With r2SCAN meta-GGA, we obtain for orthorhombic BaIrO3 (space group Pnma) a crystal density of 8.45 g/cc, an energy relative to competing phases of -4 meV atom⁻¹, an energy of cohesion of 5.36 eV per atom and a density of states at the Fermi energy of 0.55 per eV per atom. Experimentally, BaIrO3 (5H, C2/m) has a density of 9.08 g/cm³ (crystallographic density).
Calculations on orthorhombic NH4Cd2F5 (space group Pmmn) with r2SCAN+rVV10 yield a crystal density of 4.62 g/cc and an energy of cohesion of 3.48 eV per atom.